Calculated properties

N-on-O substitution at the (101) wall between head-to-tail 90° domains in tetragonal PbTiO₃, charge -1, defect at (0, 0.5, 0.5) of the non-polar parent's cell, one defect per 89 Å² of wall by r2SCAN on r2SCAN+rVV10 geometries (remark: not checked against measurements; a lower bound) => barrier to domain-wall motion in the defect-free reference, same wall area 0.047 eV
aqueous reaction Si(CH₃)(OH)₂-OSiH₃ + H2O (Si–O cleavage, low-k organosilicate cluster model), no further explicit waters, etchant at 1 mol/L, associative path by ωB97M-V/C-PCM//B3LYP-D4 (remark: this method missed its lab check) => ΔG‡(25 °C, largest rise from reactants or any earlier minimum) 152.3 kJ mol⁻¹, common logarithm of the transition-state theory (TST) rate per bond per second in pure water at 25 °C -13.9